Hg1 Se1 (100) surface (Pmmn), 4.3 Å slab; HSE06 hybrid DFT; calculated E_g: 2.09 eV; vs lab value: bulk Hg1 Se1 (F-43m): band gap = 0.0 eV (zero-gap material)
Cu1 In1 Zr1 (F-43m); HSE06 hybrid DFT; calculated E_g: 0.00 eV
Bi1 Ga1 Pt2 Zr2 (I-42d); DFT (PBEsol); calculated E_g: 0.97 eV
Ag1 Ba1 Pd1 Zn1 (11-20) surface (R3m), 4.5 Å slab; HSE06 hybrid DFT; calculated E_g: 0.00 eV
ZnSb2 (P21/c), (001) surface, 8.6 Å film; HSEsol+SOC; calculated E_g: 1.12 eV
ordered GaAs0.5Sb0.5 (100) surface (P2_1), 11.4 Å slab; DFT (PBEsol); calculated E_g: 0.00 eV; vs lab value: bulk GaAs0.5Sb0.5 (alloy, F-43m): band gap = 0.81 eV
PtAuBi2 (R-3m), (11-20) surface, 8.0 Å film; HLE17; calculated E_g: 0.00 eV
Cu1 Rh1 Sc1 Si2 (I-4m2); r2SCAN meta-GGA; calculated E_g: 0.00 eV